Crystal	Case	Theory	Remark	0 K bond dissociation energy [eV]
gas-phase dissociation 1,2,4,5-C6H2F4 → C6HF4 (SMILES Fc1[c]c(F)c(F)cc1F) + H	parent molecule: 1,2,4,5-tetrafluorobenzene	ωB97M-V//ωB97X-D3(BJ)	not checked against measurements	5.08
gas-phase dissociation ZrCl2(NEtMe) → ZrCl(NEtMe) + Cl	-	PBE0-D3(BJ)//ωB97X-D3(BJ)	not checked against measurements; a ground state's spin is unsure	5.34
gas-phase dissociation Re(O)Me → ReO + CH3	-	ωB97M-V//ωB97X-D3(BJ)	not checked against measurements; a ground state's spin is unsure; lacks the spin-orbit correction	3.16
the gas-phase dissociation YMe3 → YMe2 + CH3	-	PBE0-D3(BJ)//ωB97X-D3(BJ)	not checked against measurements	2.69
gas-phase dissociation Me2C=CH2 → CH3C(CH2)2 + H	parent molecule: isobutene	PBE0-D3(BJ)//ωB97X-D3(BJ)	not checked against measurements	3.60
gas-phase dissociation TaEt → Ta + C2H5	-	PBE0-D3(BJ)//ωB97X-D3(BJ)	not checked against measurements; an atom's spin-orbit lowering may be too small	2.34
vapor-phase elimination of atomic H from BHI2 to give BI2	-	ωB97M-V//ωB97X-D3(BJ)	not checked against measurements	4.38
the gas-phase dissociation PhPO3H2 → C6H6O2P (SMILES O=[P](O)c1ccccc1) + OH	parent molecule: phenylphosphonic acid	ωB97M-V//ωB97X-D3(BJ)	not checked against measurements	5.07